Task: estimate the PBEsol on rescaled r²SCAN geometries result for interstitial He diffusion in Al-Sc compound Al3Sc (space group Pm-3m, cubic) (remark: not checked against measurements).
Answer: Em (3D diffusion, without ZPE) 1.02 eV and energy barrier to diffusion in 3D with zero-point vibrational energy from r2SCAN 0.97 eV

Task: estimate the r²SCAN+rVV10 on rescaled r²SCAN geometries result for interstitial I diffusion in Rh (space group Fm-3m, cubic) (pathway passes through substitutional I on the Rh site, with the Rh atom kicked out) (remark: not checked against measurements; the small cell strains the interstitial, raising its energy; the small cell strains the saddle, raising its energy; the barrier differs much at the rougher settings that chose the path).
Answer: Em (3D diffusion, without ZPE) 0.86 eV and energy barrier to diffusion in 3D with zero-point vibrational energy from r2SCAN 0.83 eV

Task: estimate the PBEsol on rescaled r²SCAN geometries result for H migration by the interstitial mechanism in TiC (space group Fm-3m) (remark: not checked against measurements).
Answer: Em (3D diffusion, without ZPE) 0.34 eV and energy barrier to diffusion in 3D with zero-point vibrational energy from r2SCAN 0.13 eV

Q: What does r2SCAN give for interstitial O diffusion in Rh-Al compound RhAl (space group Pm-3m, cubic) (remark: not checked against measurements)?
A: The Em (3D diffusion, without ZPE) is 0.36 eV and the migration energy for three-dimensional diffusion including zero-point energy is 0.35 eV.

Q: What does PBEsol on rescaled r²SCAN geometries give for interstitial B diffusion in Co-Al compound CoAl (space group Pm-3m, cubic) (remark: not checked against measurements; run without spin, though r2SCAN would give the crystal moments)?
A: The Em (3D diffusion, without ZPE) is 0.61 eV and the energy barrier to diffusion in 3D with zero-point vibrational energy from r2SCAN is 0.57 eV.

Q: What does RPBE on rescaled r²SCAN geometries give for interstitial N diffusion in Ni-Al compound NiAl (space group Pm-3m, cubic) (remark: not checked against measurements)?
A: The Em (3D diffusion, without ZPE) is 0.34 eV and the energy barrier to diffusion in 3D with zero-point vibrational energy from r2SCAN is 0.33 eV.

Task: estimate the PBEsol on rescaled r²SCAN geometries result for interstitial F diffusion in tantalum silicide (TaSi2) (space group P6_222, hexagonal) (remark: not checked against measurements).
Answer: Em (3D diffusion, without ZPE) 0.50 eV and energy barrier to diffusion in 3D with zero-point vibrational energy from r2SCAN 0.47 eV

Task: estimate the PBEsol on rescaled r²SCAN geometries result for interstitial Cl diffusion in Ta (space group Im-3m, cubic) (remark: not checked against measurements).
Answer: Em (3D diffusion, without ZPE) 1.08 eV and energy barrier to diffusion in 3D with zero-point vibrational energy from r2SCAN 1.06 eV

Task: estimate the r2SCAN result for interstitial O diffusion in Hf (space group P6_3/mmc, hexagonal) (remark: this method missed its lab check on diffusivities).
Answer: Em (3D diffusion, without ZPE) 2.23 eV and migration energy for three-dimensional diffusion including zero-point energy 2.22 eV

Q: What does PBEsol on rescaled r²SCAN geometries give for interstitial Cl diffusion in Ni-Al compound Ni3Al (space group Pm-3m, cubic) (remark: not checked against measurements; run without spin, though r2SCAN would give the crystal moments; the small cell strains the interstitial, raising its energy; the small cell strains the saddle, raising its energy)?
A: The Em (3D diffusion, without ZPE) is 1.35 eV and the energy barrier to diffusion in 3D with zero-point vibrational energy from r2SCAN is 1.32 eV.

Task: estimate the PBEsol on rescaled r²SCAN geometries result for He migration by the interstitial mechanism in RuAl (space group Pm-3m) (remark: not checked against measurements; the barrier differs much at the rougher settings that chose the path).
Answer: Em (3D diffusion, without ZPE) 0.37 eV and energy barrier to diffusion in 3D with zero-point vibrational energy from r2SCAN 0.36 eV

Task: estimate the PBEsol on rescaled r²SCAN geometries result for interstitial C diffusion in Pt (space group Fm-3m, cubic) (remark: the same calculation in r2SCAN missed its lab check on diffusivities; run without spin, though r2SCAN would give the crystal moments).
Answer: Em (3D diffusion, without ZPE) 1.08 eV and energy barrier to diffusion in 3D with zero-point vibrational energy from r2SCAN 1.05 eV

Q: What does r2SCAN give for interstitial F diffusion in Sc-Al compound ScAl (space group Pm-3m, cubic) (remark: not checked against measurements)?
A: The Em (3D diffusion, without ZPE) is 1.06 eV and the migration energy for three-dimensional diffusion including zero-point energy is 1.07 eV.

Task: estimate the r²SCAN+rVV10 on rescaled r²SCAN geometries result for interstitial S diffusion in titanium silicide (TiSi2) (space group Fddd, orthorhombic) (resting state: S_Si + kicked-out Si) (remark: not checked against measurements).
Answer: Em (3D diffusion, without ZPE) 1.27 eV and energy barrier to diffusion in 3D with zero-point vibrational energy from r2SCAN 1.26 eV

Task: estimate the PBEsol on rescaled r²SCAN geometries result for interstitial N diffusion in rhodium silicide (RhSi) (space group Pnma, orthorhombic) (remark: not checked against measurements).
Answer: Em (3D diffusion, without ZPE) 1.79 eV and energy barrier to diffusion in 3D with zero-point vibrational energy from r2SCAN 1.76 eV

Q: What does r²SCAN+rVV10 on rescaled r²SCAN geometries give for interstitial B diffusion in tungsten silicide (WSi2) (space group I4/mmm, tetragonal) (remark: not checked against measurements)?
A: The Em (3D diffusion, without ZPE) is 2.46 eV and the energy barrier to diffusion in 3D with zero-point vibrational energy from r2SCAN is 2.44 eV.

Task: estimate the PBEsol on rescaled r²SCAN geometries result for interstitial H diffusion in tantalum nitride (TaN) (space group P-62m, hexagonal) (remark: not checked against measurements).
Answer: Em (3D diffusion, without ZPE) 2.98 eV and energy barrier to diffusion in 3D with zero-point vibrational energy from r2SCAN 3.03 eV

Task: estimate the RPBE on rescaled r²SCAN geometries result for B migration by the interstitial mechanism in Al (space group Fm-3m) (remark: the same calculation in r2SCAN missed its lab check on diffusivities).
Answer: Em (3D diffusion, without ZPE) 0.83 eV and energy barrier to diffusion in 3D with zero-point vibrational energy from r2SCAN 0.80 eV

Task: estimate the r2SCAN result for I migration by the interstitial mechanism in Cu (space group Fm-3m) (at rest I takes a site of Cu and pushes that atom out) (remark: not checked against measurements; the small cell strains the interstitial, raising its energy; the small cell strains the saddle, raising its energy).
Answer: Em (3D diffusion, without ZPE) 0.97 eV and migration energy for three-dimensional diffusion including zero-point energy 0.97 eV

Q: What does r²SCAN+rVV10 on rescaled r²SCAN geometries give for interstitial H diffusion in zirconium boride (ZrB2) (space group P6/mmm, hexagonal) (remark: not checked against measurements)?
A: The Em (3D diffusion, without ZPE) is 1.15 eV and the energy barrier to diffusion in 3D with zero-point vibrational energy from r2SCAN is 1.10 eV.

Task: estimate the r²SCAN+rVV10 on rescaled r²SCAN geometries result for interstitial H diffusion in Cu-Al compound CuAl2 (space group I4/mcm, tetragonal) (remark: not checked against measurements; in at least one functional the barrier is too small to resolve).
Answer: Em (3D diffusion, without ZPE) 0.56 eV and energy barrier to diffusion in 3D with zero-point vibrational energy from r2SCAN 0.48 eV

Q: What does RPBE on rescaled r²SCAN geometries give for interstitial H diffusion in Os-Al compound OsAl (space group Pm-3m, cubic) (remark: not checked against measurements)?
A: The Em (3D diffusion, without ZPE) is 0.24 eV and the energy barrier to diffusion in 3D with zero-point vibrational energy from r2SCAN is 0.19 eV.

Task: estimate the r²SCAN+rVV10 on rescaled r²SCAN geometries result for interstitial C diffusion in Pd (space group Fm-3m, cubic) (remark: the same calculation in r2SCAN missed its lab check on diffusivities; run without spin, though r2SCAN would give the crystal moments).
Answer: Em (3D diffusion, without ZPE) 1.26 eV and energy barrier to diffusion in 3D with zero-point vibrational energy from r2SCAN 1.26 eV

Q: What does r²SCAN+rVV10 on rescaled r²SCAN geometries give for P migration by the interstitial mechanism in W (space group Im-3m) (remark: not checked against measurements; the barrier differs much at the rougher settings that chose the path)?
A: The Em (3D diffusion, without ZPE) is 0.40 eV and the energy barrier to diffusion in 3D with zero-point vibrational energy from r2SCAN is 0.38 eV.